First-principles data

| Crystal | System | Theory | Remark | Result |
|---|---|---|---|---|
| silicon-rich amorphous SiN:H containing 13 at.% hydrogen (modeled as Si52N56H16) | reaction Si-N + H2 → Si-H + H-N of one molecule with one Si-N bond, bond selected as typical, Si–N distance 1.71 Å, first shell of 4 N for the attacked Si and 3 Si for the leaving N, Si–N–Si angles involving the bond 105°, 117° | r2SCAN+rVV10 | the glass is a bond-switching model; the attacked bond doesn't fully break | ΔZPE of reaction (vs. free molecule + bare glass) 0.28 eV |
| germanium monolayer on silicon (001)-(2×1), hydrogen-passivated away from the reaction site | reaction C2H5* → H* + C2H4(g) (β-hydride elimination; the group's β H atom goes to the Ge atom that bore the alkyl) at the two atoms of one dimer (Ge-C2H5 and Ge-H), surface cell area 2.36 nm² | r2SCAN+rVV10 | - | change in the reaction energy on including ZPE, with the products fully separated -0.19 eV |
| (0001) surface of β-Si3N4 covered by 6.0 NH2 and 6.0 NH per nm² | reaction N-H* + N-Si(SiCl3)Cl2* → (N)2Si(SiCl3)Cl* + HCl (later ligand exchange; following N-H* + Si2Cl6 → N-Si(SiCl3)Cl2* + HCl; the grafted Si is bonded to one NH of the surface; SiCl3 = trichlorosilyl), surface cell area 1.50 nm² | r2SCAN+rVV10 | may be largely strain; other bonds change too | change in the reaction energy on including ZPE, with the products fully separated -0.14 eV |
| otherwise adsorbate-free Si(001)-(2×1) | reaction Br* + H* → HBr(g) (recombinative desorption) at the two atoms of one dimer (Si-Br and Si-H), surface cell area 2.36 nm² | r2SCAN+rVV10 | - | change in the reaction energy on including ZPE, with the products fully separated -0.09 eV |